{"compound": "tetragonal Pd7CuAs2", "space_group": "I4/mmm", "system": "(100) facet, 5.9 Å film", "method": "r2SCAN meta-GGA", "surface energy per unit area [J/m^2]": 1.2}
{"compound": "tetragonal Sr2Pt4AlSi3", "space_group": "P-4m2", "method": "mBEEF", "mean density of states in a window of roughly ±0.4 eV centred on EF [states/eV per atom]": 0.504}
{"compound": "monoclinic K2RuBr6", "space_group": "C2/m", "system": "(110) facet, 11.7 Å film", "method": "GGA-PBEsol", "mean density of states in a window of roughly ±0.2 eV centred on EF [states/eV per atom]": 0.625, "electron spin polarization in an energy window around EF [%]": -99.85, "largest atomic spin magnetic moment [Bohr magnetons]": 1.333}
{"compound": "rhombohedral Pd3Te2", "space_group": "R32", "system": "(0001) facet, 10.6 Å film", "method": "HISS", "calculated E_gap [eV]": 0.0}
{"compound": "trigonal Cu6HfZr2As6", "space_group": "P-31m", "method": "GGA-PBEsol", "heat of formation [eV per atom]": -0.5}
{"compound": "hexagonal SrPt2Zn3", "space_group": "P6/mmm", "method": "HSE06 hybrid DFT", "mean density of states in a window of roughly ±0.4 eV centred on EF [states/eV per atom]": 0.318}
{"compound": "BaSr3S4", "space_group": "P4/mmm", "method": "PET-MAD-S 1.6+D3(BJ) (machine-learned potential)", "V/N [Å³ per atom]": 29}
{"compound": "orthorhombic TaVWSi6", "space_group": "Fmm2", "system": "(010) facet, 11.9 Å film", "method": "r2SCAN meta-GGA", "mean density of states in a window of roughly ±0.2 eV centred on EF [states/eV per atom]": 0.476}
{"compound": "trigonal Ce2O2S", "space_group": "P-3m1", "system": "(10-11) facet, 12.1 Å film", "method": "GGA-PBEsol", "mean NN distance [Å]": 2.375, "film thickness (nucleus to nucleus) [Å]": 11.00, "separation of the closest pair of atoms [Å]": 2.161}
{"compound": "Ni2VPO7", "space_group": "Cm", "method": "r²SCAN-L", "largest atomic spin magnetic moment [Bohr magnetons]": 1.646}
{"compound": "rhombohedral RuAgF6", "space_group": "R-3", "system": "neutral missing ruthenium atom, 32-atom cell", "method": "r2SCAN meta-GGA", "total spin magnetic moment of the cell [Bohr magnetons]": 8.001, "largest atomic spin magnetic moment [Bohr magnetons]": 2.072}
{"compound": "Ti2PtSi2", "space_group": "P4/mbm", "system": "(100) surface, 15.4 Å film", "method": "HSE06 hybrid DFT", "work function [eV]": 3.9}